Computed values

Calculations on an O atom (bonded to 2 Hf at 1.97 Å with an angle of 148°; 1.0 Å from the defect's centre; 2.6 Å into the amorphous HfO2 from the interface) at an O vacancy (charge +2; 2.7 Å into the amorphous HfO2 from the interface) in a stack of HfO₂ film on the Si(001) substrate with HSE06 ΔSCF (remark: atoms' shifts narrowly missed their lab check; one small model of the interface; includes a wider rearrangement of the stack; atoms move off their sites) yield a core-level O 1s binding-energy shift (relative to the same atom without the defect) of 0.47 eV.
With ωB97M-V//ωB97X-D3(BJ), we obtain for the metathesis reaction BBr₃ + SiCl₄ → BBr₂Cl + SiBrCl₃ in the gas phase (remark: not checked against measurements) an activation enthalpy at 298 K (from separated reactants, singlet path) of 130.6 kJ/mol.
With HSE06 on r2SCAN geometries, we obtain for cubic SrTiO3 (Pm-3m) with H on 4.17% of the O sites (2.1×10²¹ cm⁻³) (periodic array of neutral dopants, at the undoped r2SCAN lattice, no spin-orbit coupling) (remark: not checked against measurements) a Fermi level above the conduction band edge of 0.242 eV.
Calculations on C interstitial (C_i) near the interface, nitrided SiO₂ on 4H-SiC polar faces (0.6 Å into the amorphous SiO2 from interface 2, the C face, (000-1), of 4H-SiC against nitrided SiO2, bonded to 1 C + 3 Si at charge +2, bonded to 1 C + 2 Si at charge -4) with r2SCAN meta-GGA (remark: one site in one model; one charge is only metastable; includes a wider rearrangement of the stack; its rebonding leaves an atom further out short of a bond; the defect moves or rebonds away from this site; the same calculation in HSE06 missed its lab check) yield a transition level above valence band of 4H-SiC (-1/-2) of 3.01 eV.